## a-SiO2 (F coverage: 4.1 nm⁻²), reaction MoOCl4 → MoOCl3* + Cl* (opening one of the surface's Si-O bonds), lateral cell area 1.45 nm², under 10 Pa of gas
transition-state theory on optB88-vdW//r2SCAN+rVV10 results
remark: r2SCAN+rVV10 missed its lab check on sticking probabilities; a higher saddle may lie on the way; one patch of a glass that a learned potential made; the product can fall back, so it assumes a further step that takes 1 s; the product may have a lower form; the slab has a lower form; with estimated vibrations
log10 of the net turnover frequency in s⁻¹ at 150 °C, neglecting competing reactions: -7.8
log10 of the net turnover frequency in s⁻¹ at 250 °C, neglecting competing reactions: -8.8
log10 of the net turnover frequency in s⁻¹ at 350 °C, neglecting competing reactions: -9.6
log10 of the net turnover frequency in s⁻¹ at 450 °C, neglecting competing reactions: -10.2

## amorphous Si3N4 with 4.3 F and 4.3 NH per nm², reaction N-H* + RuCp2 → N-Ru(C5H5)* + CpH (RuCp2 = bis(cyclopentadienyl)ruthenium), 1.16 nm² cell, gas at 10 Pa
transition-state theory on r2SCAN+rVV10 results
remark: this method missed its lab check on sticking probabilities; a higher saddle may lie on the way; its edge-sharing tetrahedra may be unusually reactive; one patch of a glass that a learned potential made; the product can fall back, so it assumes a further step that takes 1 s; the slab has a lower form
log10 of the net turnover frequency in s⁻¹ at 150 °C, neglecting competing reactions: -23.5
log10 of the net turnover frequency in s⁻¹ at 250 °C, neglecting competing reactions: -19.0
log10 of the net turnover frequency in s⁻¹ at 350 °C, neglecting competing reactions: -15.1
log10 of the net turnover frequency in s⁻¹ at 450 °C, neglecting competing reactions: -12.5

## bare amorphous HfO2, reaction O-[C3H9Si]* + Hf(NMe2)4 → O-Hf(NMe2)3* + [C3H9Si]NMe2 (Hf(NMe2)4 = tetrakis(dimethylamido)hafnium) at a full inhibitor layer of (dimethylamino)trimethylsilane (bound by SiMe3(NMe2) → SiC3H9* + C2H6N*; 0.8 per nm²), 1.19 nm² cell, gas at 10 Pa
transition-state theory on r2SCAN+rVV10 results
remark: not checked against measurements; one patch of a glass that a learned potential made; with estimated vibrations
log10 of the net turnover frequency in s⁻¹ at 150 °C, neglecting competing reactions: -3.6
log10 of the net turnover frequency in s⁻¹ at 250 °C, neglecting competing reactions: -3.1
log10 of the net turnover frequency in s⁻¹ at 350 °C, neglecting competing reactions: -4.0

## bare Ru(0001) surface, reaction HfCl4 → HfCl3* + Cl* at a full inhibitor layer of butylsilane (bound by SiH3(nBu) → SiC4H10* + H2; 6.3 per nm²), lateral cell area 1.57 nm², under 10 Pa of gas
transition-state theory on rev-vdW-DF2//r2SCAN+rVV10 results
remark: not checked against measurements; from a constrained structure, not a true saddle; the final products' energy is unknown; the inhibitors move aside, over an unknown barrier; the reference layer relaxed to a lower form; with estimated vibrations
log10 of the net turnover frequency in s⁻¹ at 150 °C, neglecting competing reactions: -56.1
log10 of the net turnover frequency in s⁻¹ at 250 °C, neglecting competing reactions: -45.5
log10 of the net turnover frequency in s⁻¹ at 350 °C, neglecting competing reactions: -38.3

## pristine TiN(100), reaction [CH3O3S]* + Ru(tmm)(CO)3 → [CH3O3S]Ru(tmm)(CO)2* + CO (Ru(tmm)(CO)3 = tricarbonyl(trimethylenemethane)ruthenium) at a full inhibitor layer of methanesulfonic acid (bound by MeSO3H → CH3SO3* + ½ H2; 5.6 per nm²), less one molecule per cell,, lateral cell area 1.78 nm², under 10 Pa of gas
transition-state theory on r2SCAN+rVV10 results
remark: not checked against measurements; from a constrained structure, not a true saddle; its electronic state is in doubt; with estimated vibrations
log10 of the net turnover frequency in s⁻¹ at 150 °C, neglecting competing reactions: -17.0
log10 of the net turnover frequency in s⁻¹ at 250 °C, neglecting competing reactions: -14.2
log10 of the net turnover frequency in s⁻¹ at 350 °C, neglecting competing reactions: -12.3

## amorphous MoO3 with 4.1 OH per nm² (a model of molybdenum's native oxide), reaction O-H* + Ru(tmm)(CO)3 → O-Ru(CO)3(tmm·H)* (Ru(tmm)(CO)3 = tricarbonyl(trimethylenemethane)ruthenium) at a full inhibitor layer of pyridine (bound by pyridine → C5H4N* + H*; 2.0 per nm²), less one molecule per cell,, 1.46 nm² cell, gas at 10 Pa
transition-state theory on r2SCAN+rVV10 results
remark: not checked against measurements; a structure isn't fully relaxed; from a constrained structure, not a true saddle; one patch of a glass that a learned potential made; the product can fall back, so it assumes a further step that takes 1 s; with estimated vibrations
log10 of the net turnover frequency in s⁻¹ at 150 °C, neglecting competing reactions: -2.8
log10 of the net turnover frequency in s⁻¹ at 250 °C, neglecting competing reactions: -4.9
log10 of the net turnover frequency in s⁻¹ at 350 °C, neglecting competing reactions: -6.2

## bare Mo(110) surface, reaction C5H9O* → C4H9* + CO* at a full inhibitor layer of pivalic acid (bound by tBuCOOH → C5H9O* + O* + ½ H2; 2.6 per nm²), supercell area of 1.54 nm²
transition-state theory on optB88-vdW//r2SCAN+rVV10 results
remark: r2SCAN+rVV10 missed its lab check on layers' densities and losses; faster ways of decomposing weren't searched; the product can fall back, so it assumes a further step that takes 1 s; the products may lie far above their lowest places; with estimated vibrations
log10 of the net turnover frequency in s⁻¹ at 150 °C, neglecting competing reactions: -18.1
log10 of the net turnover frequency in s⁻¹ at 250 °C, neglecting competing reactions: -14.7
log10 of the net turnover frequency in s⁻¹ at 350 °C, neglecting competing reactions: -12.3
log10 of the net turnover frequency in s⁻¹ at 450 °C, neglecting competing reactions: -10.7

## OH-terminated disordered RuO2 layer on Ru(0001) at 3.8 OH/nm², modelling native ruthenium oxide, reaction O-H* + WF6 → O-WF5* + HF, lateral cell area 1.57 nm², under 10 Pa of gas
transition-state theory on r2SCAN+rVV10 results
remark: this method missed its lab check on sticking probabilities; a lower path may exist; includes a rearrangement of the surface; one patch of a glass that a learned potential made; other bonds change too
log10 of the net turnover frequency in s⁻¹ at 150 °C, neglecting competing reactions: 0.3

## bare TiSi2 (C54) (001), reaction Hf(NMe2)4 → C8H23HfN4* + H* (by C-H scission; Hf(NMe2)4 = tetrakis(dimethylamido)hafnium) at a full inhibitor layer of butanal (bound by butanal → C4H7O* + H*; 3.8 per nm²), lateral cell area 1.57 nm², under 10 Pa of gas
transition-state theory on optB88-vdW//r2SCAN+rVV10 results
remark: not checked against measurements; a product has no bond to the surface, and might desorb; an unconfirmed saddle; assumes that the H is carried off; the inhibitors move aside, over an unknown barrier; the slab has a lower form; with estimated vibrations
log10 of the net turnover frequency in s⁻¹ at 150 °C, neglecting competing reactions: -3.9
log10 of the net turnover frequency in s⁻¹ at 250 °C, neglecting competing reactions: -4.5
log10 of the net turnover frequency in s⁻¹ at 350 °C, neglecting competing reactions: -5.0

## W(110) with a (2×1) overlayer of 0.5 ML O in threefold hollow sites, reaction MoCl5 → MoCl4* + Cl* at a full inhibitor layer of (dimethylamino)trimethylsilane (bound by SiMe3(NMe2) → SiC3H9* + C2H6N*; 1.2 per nm²), less one molecule per cell,, lateral cell area 1.70 nm², under 10 Pa of gas
transition-state theory on optB88-vdW//r2SCAN+rVV10 results
remark: not checked against measurements; from a constrained structure, not a true saddle; other bonds change too; the product can fall back, so it assumes a further step that takes 1 s; with estimated vibrations
log10 of the net turnover frequency in s⁻¹ at 250 °C, neglecting competing reactions: 4.1
log10 of the net turnover frequency in s⁻¹ at 400 °C, neglecting competing reactions: 3.6
log10 of the net turnover frequency in s⁻¹ at 550 °C, neglecting competing reactions: 3.0

## bare Cu(111) surface, reaction [C4H3S]* + Ru(tmm)(CO)3 → [C4H3S]Ru(tmm)(CO)2* + CO (Ru(tmm)(CO)3 = tricarbonyl(trimethylenemethane)ruthenium) at a full inhibitor layer of thiophene (bound by thiophene → C4H3S* + ½ H2; 4.7 per nm²), lateral cell area 1.48 nm², under 10 Pa of gas
transition-state theory on optB88-vdW//r2SCAN+rVV10 results
remark: not checked against measurements; a higher saddle may lie on the way; from a constrained structure, not a true saddle; other bonds change too; the constraint may raise the top; with estimated vibrations
log10 of the net turnover frequency in s⁻¹ at 150 °C, neglecting competing reactions: -21.4
log10 of the net turnover frequency in s⁻¹ at 250 °C, neglecting competing reactions: -17.6
log10 of the net turnover frequency in s⁻¹ at 350 °C, neglecting competing reactions: -14.9

## non-crystalline TiO2 with 4.1 surface OH groups per square nanometer, reaction HfCl4 → HfCl4* (between the inhibitors) at a full inhibitor layer of trimethoxy(propyl)silane (bound by Si(nPr)(OMe)3 + H* → SiC5H13O2* + CH4O; 2.0 per nm²), lateral cell area 1.46 nm², under 10 Pa of gas
transition-state theory on HSE06-D3(BJ)//r2SCAN+rVV10 results
remark: not checked against measurements; from a constrained structure, not a true saddle; one patch of a glass that a learned potential made; the product can fall back, so it assumes a further step that takes 1 s; the top may be a constrained point on the way into the layer; with estimated vibrations
log10 of the net turnover frequency in s⁻¹ at 350 °C, neglecting competing reactions: 3.4

## bare W-terminated WC(0001), reaction Mo(CO)6 → Mo(CO)5* + CO*, lateral cell area 0.88 nm², under 10 Pa of gas
transition-state theory on rev-vdW-DF2//r2SCAN+rVV10 results
remark: this method missed its lab check on sticking probabilities; a lower path may exist; with estimated vibrations
log10 of the net turnover frequency in s⁻¹ at 150 °C, neglecting competing reactions: -39.5
log10 of the net turnover frequency in s⁻¹ at 250 °C, neglecting competing reactions: -29.3
log10 of the net turnover frequency in s⁻¹ at 350 °C, neglecting competing reactions: -22.4
log10 of the net turnover frequency in s⁻¹ at 450 °C, neglecting competing reactions: -17.4

## amorphous Al2O3 with 7.2 OH per nm², carrying the product of O-H* + CoCp(CO)2 → O-Co(CO)2* + CpH, reaction Co(CO)2* + H2 → CoH(CO)2* + H* (with that H on an atom that held the fragment), 1.11 nm² cell, gas at 10 Pa
transition-state theory on rev-vdW-DF2//r2SCAN+rVV10 results
remark: not checked against measurements; one patch of a glass that a learned potential made; the product can fall back, so it assumes a further step that takes 1 s; the slab has a lower form; with estimated vibrations
log10 of the net turnover frequency in s⁻¹ at 150 °C, neglecting competing reactions: -16.5
log10 of the net turnover frequency in s⁻¹ at 250 °C, neglecting competing reactions: -15.6
log10 of the net turnover frequency in s⁻¹ at 350 °C, neglecting competing reactions: -15.0
log10 of the net turnover frequency in s⁻¹ at 450 °C, neglecting competing reactions: -14.6

## bare CoSi2(111), ending in a Si-Co-Si trilayer, reaction HfCl4 → HfCl3* + Cl* at a full inhibitor layer of butanethiol (bound by BuSH → C4H9S* + H*; 3.6 per nm²), 1.10 nm² cell, gas at 10 Pa
transition-state theory on r2SCAN+rVV10 results
remark: not checked against measurements; an unconfirmed saddle; the product can fall back, so it assumes a further step that takes 1 s; with estimated vibrations
log10 of the net turnover frequency in s⁻¹ at 150 °C, neglecting competing reactions: -15.8
log10 of the net turnover frequency in s⁻¹ at 250 °C, neglecting competing reactions: -15.3
log10 of the net turnover frequency in s⁻¹ at 350 °C, neglecting competing reactions: -14.9

## (2×1)-reconstructed Si(100) with each dimer capped by one OH and one H (OH groups all on the same side of the row), reaction Si-H* + Hf(NEtMe)4 → Si-Hf(NEtMe)3* + HNEtMe (Hf(NEtMe)4 = tetrakis(ethylmethylamido)hafnium), lateral cell area 1.18 nm², under 10 Pa of gas
transition-state theory on optB88-vdW//r2SCAN+rVV10 results
remark: r2SCAN+rVV10 missed its lab check on sticking probabilities; crowded by its periodic images; with estimated vibrations
log10 of the net turnover frequency in s⁻¹ at 150 °C, neglecting competing reactions: -0.7
log10 of the net turnover frequency in s⁻¹ at 250 °C, neglecting competing reactions: -1.5
log10 of the net turnover frequency in s⁻¹ at 350 °C, neglecting competing reactions: -2.1
log10 of the net turnover frequency in s⁻¹ at 450 °C, neglecting competing reactions: -2.5